Calculated properties

Task: estimate the result of a mean-field microkinetic model on r2SCAN+rVV10//rev-vdW-DF2 (worse than guessing on published processes) for thermal atomic layer deposition of Cu on Cu(111) using [CuCl]3 and O2 (doses: 10 Pa for 2 s then 100 Pa for 10 s, with 5 s purges) (remark: this model missed its lab check; the growth of metal is probably false, as such processes give oxides; growth may be false or begin too cold, as the functionals may put it too far downhill; saturation is unsure, as dense layers rebuild the surface; no growth of Cu, with solid CuO favoured).
Answer: net Cu atom uptake per ALD cycle at 200 °C 0.00 atoms/nm²

Task: estimate the r²SCAN result for monoclinic (P21/c) HfO2 with Sr on 6.25% of the cation sites and Ta on 12.5% of the cation sites (stress-free, one quasi-random Hf26Ta4Sr2O64 cell).
Answer: tr(ε^S)/3 (static, relative) 19.3, smallest principal static relative permittivity, strain-clamped 15.4, intermediate principal value of the clamped static dielectric tensor 20.6 and maximum principal static dielectric constant, strain-clamped 22.0

Task: estimate the DD-RSH-CAM result for S-site Cl in stibnite Sb2S3 (Pnma) (at the 4c position, 3 × Sb at ⟨d⟩ = 2.75 Å) (remark: this method missed its lab check).
Answer: transition level (+1/-1) above E_v 1.45 eV and transition level (+1/-1) below E_c 0.36 eV

Task: estimate the r²SCAN result for a Mn–H defect pair (Mn_Ga–H_i) in wurtzite GaN (P63mc) (global-minimum configuration found for each charge state) (remark: not checked against measurements).
Answer: minimum eigenvalue of the elastic dipole tensor P(q = +1), electron chemical potential at the VBM (positive for a defect that expands the host) 5.1 eV, intermediate principal value of the elastic dipole tensor (positive = expansive) for charge state +1, Fermi level at the VBM 10.1 eV and P_1 in the +1 charge state for E_F = E_v (elastic dipole principal values ordered P_1 ≥ P_2 ≥ P_3, positive for dilatation of the crystal) 12.1 eV

Task: estimate the RPBE on r2SCAN geometries result for substitutional Au on the Mo site in amorphous MoN (mean of the per-site values) (remark: not checked against measurements; a learned potential made the glass; other atoms move most in some hops; some hops end in hardly any well; sites were chosen for an easy hop of the host's atom).
Answer: ΔE‡ for the hop into a neighboring Mo vacancy 0.43 eV

Task: estimate the r2SCAN on PBEsol geometries result for Hf randomly substituted for Ta in Ta (Im-3m) (3.0 defects per 100 lattice sites).
Answer: Fermi-level DOS per atom 1.2 states/(eV atom)

Q: What does r2SCAN on HSE06 geometries give for Y on Zr's site next to Y on Zr's site in ZrSiO4 (I41/amd) (charge -1, spin 1/2, about Cs symmetry, nucleus: O with 1 Si at 1.62 Å, 1 Zr at 2.11 Å and 1 Y at 2.39 Å, 2.85 Å from the atom with the most spin, mean of 2 alike)?
A: The C_Q(¹⁷O) is -2.90 MHz and the net spin within the atom's Voronoi cell is 0.043 electrons.

Q: What does RPBE at r2SCAN's lattice give for a C–C defect pair (C_i–C_i) in diamond (C) (charge -1, C1 symmetry, local vibrational mode: the highest of 9 found about its light atoms, mainly a stretch of C-C)?
A: The harm. freq. is 1961 cm-1.